Calculated properties

crystal & system & method & remark & N-Si bond length in the transition state (breaking bond) [Å] & ν‡ (magnitude of the imaginary frequency, fixed slab) [cm⁻¹] & net adsorbate charge at the transition state from Bader analysis [e] & zero-point vibrational energy correction to the forward reaction barrier [eV] \\
\hline
the reaction SiH2N(CH3)2* → N(CH3)2* + SiH2* on Si/Ti-terminated Ti5Si3(0001) & - & rev-vdW-DF2 & the program warned about an electronic state & 3.27 & 118 & -1.21 & -0.06 \\
dissociation of adsorbed SiF$_2$N(CH$_3$)$_2$ into adsorbed N(CH$_3$)$_2$ and SiF$_2$ on Si-terminated ZrSi$_2$(021) (lattice parameters c < a < b) & - & rev-vdW-DF2 & - & 2.88 & 116 & -0.91 & -0.05 \\
dissociation of surface-bound SiCl$_3$N(C(CH$_3$)(NCH$_3$))(CH$_3$) into surface-bound N,N'-dimethylacetamidinate (Me-amd) and SiCl$_3$ on Ni/Si-terminated NiSi(010) (axes b < a < c) & Me-amd: N,N'-dimethylacetamidinate & rev-vdW-DF2 & the saddle is mainly another motion than the bond's breaking & 1.88 & 66 & -0.59 & -0.02 \\